Task: estimate the r²SCAN result for InBSb$_{2}$ [#115] (-2% uniaxial strain along [100]).
Answer: electronic DOS in a window of about ±0.2 eV centered on the Fermi energy 0.092 states/eV per atom, ΔE vs. the undeformed cell 2.826 meV per atom and applied uniaxial stress (σ > 0 for tension) -1.655 GPa

Task: estimate the MACE-MPA-0+D3(BJ) (machine-learned potential) result for Mo4TeSSe6 [Cm].
Answer: polycrystalline shear modulus in the Voigt-Reuss-Hill approximation 31.29 GPa, aggregate Young's modulus Y (VRH) 78.41 GPa, ω$_{max}$(Γ) of the simulation cell 390.0 cm⁻¹, formation energy referenced to the C2/m phases of Mo$_{2}$SSe$_{3}$ and Mo$_{2}$TeSe$_{3}$ 1.307 meV per atom and ν$_{H}$ 0.253

Q: What does vdW-DF2 give for Lu3RhNi2 [P4/mmm]?
A: The computed bandgap energy is 0.00 eV.

Q: What does WC give for NiRh$_{2}$Zn$_{3}$ [#123]?
A: The electronic DOS in a window of about ±0.2 eV centered on the Fermi energy is 0.498 states/eV per atom.

Q: What does GGA-PBEsol give for Ca2Cd3ZnO6 [C2]?
A: The electron effective mass m* is 0.33 m0.

Q: What does AM05 give for MgSn$_{5}$ [#189]?
A: The enthalpy of formation is -0.04 eV per atom.

Q: What does r²SCAN+rVV10 give for MoN2F4 [P-1] (at 2 GPa)?
A: The magnetic moment per atom is 0.29 μ_B/atom.

Q: What does HSE give for Hg4Si3GeSe4 [Cm] (remark: doubtful: it includes the strain energy of another functional's geometry)?
A: The formation energy referenced to the Pmn21 phases of HgGeSe and HgSiSe is -4.434 meV per atom.